compound & space group & system & method & remark & ΔH_f [eV/atom] & observed \\
\hline
BaCu2InSe4 & I-42m & - & HSE & doubtful: it includes the strain energy of another functional's geometry & -0.85 & - \\
Ga5Sb3Se3 & Pmm2 & - & GGA-PBEsol & - & -0.28 & - \\
Ga4NbVP2O16 & I-4 & - & WC & doubtful: it includes the strain energy of another functional's geometry & -2.15 & - \\
Pt3NiO8 & R-3m & - & rVV10 & - & -0.65 & - \\
SrNi2F6 & P-31m & - & GGA-PBEsol & - & -2.40 & - \\
Cu8GaSiGe & Imm2 & - & OFR2 & doubtful: it includes the strain energy of another functional's geometry & -0.02 & - \\
ZrCuGe & P4/nmm & - & HSE & doubtful: it includes the strain energy of another functional's geometry & -0.68 & - \\
In4PAsSb2 & Amm2 & - & OFR2 & - & -0.21 & - \\
ZrMoGe & Pnma & - & HSE & doubtful: it includes the strain energy of another functional's geometry & -0.69 & - \\
alpha-Ga2O3 & R-3c & - & optB88-vdW & doubtful: it includes the strain energy of another functional's geometry & -2.00 & Ga2O3 (monoclinic, C2/m): formation enthalpy = -1089.1 kJ/mol (298 K) \\
Zr2TiRh3 & Immm & - & r2SCAN+SOC & doubtful: it includes the strain energy of another functional's geometry & -0.89 & - \\
Ta2MoCo & P4/mmm & - & GGA-PBEsol & - & -0.15 & - \\
NiAu2CuSn2 & Immm & - & GGA-PBEsol & - & -0.15 & - \\
ordered Zn0.5Cd0.5SnO3 & R3 & - & GGA-PBEsol & - & -1.55 & - \\
Cs2LiCdF6 & Fm-3m & - & GGA-PBEsol & - & -2.35 & - \\
NbCrTe5 & P21/m & - & PET-OMat-S (machine-learned potential) & - & -0.30 & - \\
ordered Ba0.2Sr0.8O & C2/m & - & HSE & - & -2.70 & - \\
chalcopyrite MgSiP2 & - & - & r2SCAN+D3(BJ) & - & -0.53 & - \\
Cr2MoVN4 & P-6m2 & - & GGA-PBEsol & - & -0.82 & - \\
La8Ir3 & R-3 & - & r²SCAN & - & -0.55 & - \\
ordered Hf0.25Zr0.75S2 & P2/m & sheet, layer count 1 & r2SCAN+D3(BJ) & - & -1.80 & - \\
ordered Sr3Sn0.5Ge0.5O & Imm2 & - & DFT-LDA & - & -1.82 & - \\
GaNbO4 & Pnc2 & - & SevenNet-0 (machine-learned potential) & - & -2.25 & - \\
V4C3Si & P63/mmc & - & SevenNet-l3i5 (machine-learned potential) & - & -0.56 & - \\